At the DFT-PBEsol level, Pd3Ag2 in No. 123 (+1% biaxial strain in the (001) plane) shows a calculated bandgap of 0.00 eV.
According to HSE03, ordered W0.25Mo0.75Se0.75Te1.25 in No. 156 (+3% biaxial strain in the (0001) plane) has a calculated bandgap of 0.00 eV.
According to DFT-HSE06, stannite Cu2CdGeSe4 in No. 121 (-2% biaxial strain in the (001) plane) has a calculated bandgap of 0.91 eV. In the lab, unstrained Cu2CdGeSe4 (α, stannite type, I-42m) shows a band gap of 1.2 eV.
According to DFT (LDA), CdCN2 in R-3m (+2.4% shear strain between [11-20] and [0001]) has a calculated bandgap of 2.04 eV.
At the DFT-HSE06 level, PtPd2NiGe4 in No. 6 (+3% uniaxial strain along [001]) shows a calculated bandgap of 0.00 eV.
According to DFT-r2SCAN, Sr3RuFe2O9 in No. 164 (+1% biaxial strain in the (11-20) plane) has a calculated bandgap of 0.00 eV.
According to RS-DDH, KNiO6I in No. 149 (-1.2% uniaxial strain along [0001]) has a calculated bandgap of 3.56 eV.
At the DFT-HSE06 level, SrLi2O2 in No. 141 shows a calculated bandgap of 4.65 eV.
At the sX-LDA level, Ba2PtNiO6 in Fm-3m shows a calculated bandgap of 0.00 eV.
At the DFT-PBEsol level, Ta2VFe3 in No. 166 (spins parallel) shows a calculated bandgap of 0.00 eV.
At the vdW-DF2 level, Zn2LaAuTe4 in P2/m shows a calculated bandgap of 0.00 eV.
At the DFT-r2SCAN level, ordered Sn0.5Ge1.5Pb3 in No. 119 (+1.5% biaxial strain in the (001) plane) shows a calculated bandgap of 0.00 eV.